When the product complex for the gas-phase ligand-exchange reaction HfI₄ + Zn(C₂H₅)₂ → Hf(C₂H₅)I₃ + Zn(C₂H₅)I (singlet spin state) is calculated with ωB97X-D3(BJ), the Hf-I distance (bond that the reaction breaks) is 2.90 Å, the Hf-I Mayer bond order (bond that the reaction breaks) is 0.65, the Zn-C distance (bond that the reaction breaks) is 4.64 Å, the Zn-C Mayer bond order (bond that the reaction breaks) is 0.00, the Hf-C distance (bond that the reaction forms) is 2.17 Å and the Hf-C Mayer bond order (bond that the reaction forms) is 1.10.